Simulation summary

CdSb2O6 [P-31m] by DFT-r2SCAN -> formation energy per atom -1.54 eV atom⁻¹
cubic calcium metasilicate perovskite [Pm-3m] by DFT-r2SCAN -> formation energy per atom -3.08 eV atom⁻¹; vs measured: CaSiO3 (phase not stated): formation enthalpy -1634.9 kJ/mol (single crystal, 298 K)
Fe2Co3Ge [P-3m1] by DFT-r2SCAN -> formation energy per atom -0.20 eV atom⁻¹
MnTi2F9 [C2/m] by r²SCAN+U -> formation energy per atom -3.47 eV atom⁻¹
KBO2 [R-3c] by DFT-r2SCAN -> formation energy per atom -2.47 eV atom⁻¹; vs measured: formation enthalpy -981.6 kJ/mol, or -2.543 eV/atom (298.15 K)
zinc cobalt palladium oxide ZnCoPdO4 [Imma] by r²SCAN+U -> formation energy per atom -1.15 eV atom⁻¹
scandium zirconium nitride Sc3Zr5N8 [R-3m] by DFT-r2SCAN -> formation energy per atom -2.06 eV atom⁻¹
magnesium niobium oxide Mg2Nb2O7 [P-1] by DFT-r2SCAN -> formation energy per atom -2.95 eV atom⁻¹
Ga2Ge2O7 [P2_1/c] by DFT-r2SCAN -> formation energy per atom -1.89 eV atom⁻¹
barium chromium nitride Ba3CrN3 [P6_3/m] by DFT-r2SCAN -> formation energy per atom -0.94 eV atom⁻¹
scandium cobalt germanide Sc4Co7Ge6 [Im-3m] by DFT-r2SCAN -> formation energy per atom -0.54 eV atom⁻¹
francium indium bromide Fr3In2Br9 [R-3c] by r²SCAN+rVV10 -> formation energy per atom -1.51 eV atom⁻¹
In2TeS4 [I4/m] by r²SCAN+rVV10 -> formation energy per atom -0.50 eV atom⁻¹
BiPO4 [P21/m] by DFT-r2SCAN -> formation energy per atom -2.09 eV atom⁻¹; vs measured: BiPO4 (monoclinic, P21/c): formation enthalpy -1173 kJ/mol
SrGeSe2 [Pmc21] by r²SCAN+rVV10 -> formation energy per atom -1.29 eV atom⁻¹
Li8N2Se [I4_1md] by DFT-r2SCAN -> formation energy per atom -0.72 eV atom⁻¹
CuBSeS [I212121] by DFT-r2SCAN -> formation energy per atom -0.31 eV atom⁻¹
ordered RuAs0.5P1.5 [Pm] by DFT-r2SCAN -> formation energy per atom -0.62 eV atom⁻¹
discandium carbide [P-3m1] by DFT-r2SCAN -> formation energy per atom -0.55 eV atom⁻¹
YbMoO4Cl [P-1] by DFT-r2SCAN -> formation energy per atom -2.56 eV atom⁻¹
strontium lanthanum oxide SrLa2O4 [Pnma] by DFT-r2SCAN -> formation energy per atom -3.44 eV atom⁻¹
europium perchlorate [P6_3/m] by DFT-r2SCAN -> formation energy per atom -0.47 eV atom⁻¹
KZn4P3 [R-3m] by DFT-r2SCAN -> formation energy per atom -0.41 eV atom⁻¹
Ca2PI [R-3m] by r²SCAN+rVV10 -> formation energy per atom -1.65 eV atom⁻¹
Cu2AuPS4 [I-42m] by DFT-r2SCAN -> formation energy per atom -0.25 eV atom⁻¹
CrAsSe4 [C2/m] by r²SCAN+rVV10 -> formation energy per atom -0.35 eV atom⁻¹
NdBi2O4I [P4/mmm] by DFT-r2SCAN -> formation energy per atom -2.04 eV atom⁻¹
potassium vanadium oxide K3V3O8 [P-3m1] by r²SCAN+U -> formation energy per atom -2.45 eV atom⁻¹
Hg2Sb2O7 [Fd-3m] by DFT-r2SCAN -> formation energy per atom -1.18 eV atom⁻¹
Nd4O4Se3 [Amm2] by DFT-r2SCAN -> formation energy per atom -3.02 eV atom⁻¹
Pm7AgCl12 [R-3] by r²SCAN+rVV10 -> formation energy per atom -2.16 eV atom⁻¹
K2Sn2Se5 [C2/c] by r²SCAN+rVV10 -> formation energy per atom -0.86 eV atom⁻¹